Simulation summary

tetragonal Y2Cu4GaSi3 (P-4m2, #115)
functional: DFT-r2SCAN
ρλ figure of merit along the worst transport axis: 18.3 ×10⁻¹⁶ Ω m²

trigonal LaPdAuSn (P-3m1, #164)
functional: DFT-r2SCAN
electron occupation of the 5d subshell per gold atom: 9.6
mean energy of the filled gold 5d states measured from the Fermi level: -4.80 eV
electron occupation of the 5s subshell per tin atom: 1.4
mean energy of the filled tin 5s states measured from the Fermi level: -7.52 eV
electron occupation of the 5p subshell per tin atom: 2.9
mean energy of the filled tin 5p states measured from the Fermi level: -2.63 eV

orthorhombic LaCrN2 (Cmce, #64)
functional: DFT-r2SCAN
free-carrier plasma frequency: 2.14 eV
vF,rms: 2.41 ×10⁵ m/s
interconnect figure of merit ρλ: 28.2 ×10⁻¹⁶ Ω m²
lowest free-carrier plasma energy: 1.87 eV
maximum Drude plasma frequency: 2.43 eV
ρ × λ (best axis): 21.9 ×10⁻¹⁶ Ω m²

monoclinic NiBi3Te (P21/m, #11)
functional: r2SCAN+rVV10
zz component of the Ni electric-field-gradient tensor in its principal axis system: 1.35 ×10²¹ V/m²
Ni-site field-gradient asymmetry parameter: 0.03
Ni quadrupolar coupling magnitude: 5.29 MHz
max. NQR freq. (Ni): 2.65 MHz
zz component of the Te electric-field-gradient tensor in its principal axis system: -35.4 ×10²¹ V/m²
Te-site field-gradient asymmetry parameter: 0.85